Computed values

Calculations on Cs3NiF7 (P4/mbm) with r2SCAN meta-GGA (remark: The zero-point shift is larger than 1.5 eV, far beyond any that we have tested, so it's doubtful; By 300 K the gap moves by over half of itself, which is too much for a theory of second order) yield a one-dimensional √⟨u²⟩ for F at 0 K of 7.4 pm, a one-dimensional √⟨u²⟩ for F at 300 K of 16.8 pm, a one-dimensional √⟨u²⟩ for Ni at 0 K of 4.3 pm, a one-dimensional √⟨u²⟩ for Ni at 300 K of 11.7 pm, a one-dimensional √⟨u²⟩ for Cs at 0 K of 4.9 pm and a one-dimensional √⟨u²⟩ for Cs at 300 K of 15.6 pm.
With r2SCAN meta-GGA, we obtain for sodium aluminum phosphide (Na3AlP2) (No. 72) a one-dimensional √⟨u²⟩ for Na at 0 K of 7.8 pm, a one-dimensional √⟨u²⟩ for Na at 300 K of 16.9 pm, a one-dimensional √⟨u²⟩ for Al at 0 K of 5.3 pm, a one-dimensional √⟨u²⟩ for Al at 300 K of 9.9 pm, a one-dimensional √⟨u²⟩ for P at 0 K of 5.5 pm and a one-dimensional √⟨u²⟩ for P at 300 K of 10.7 pm.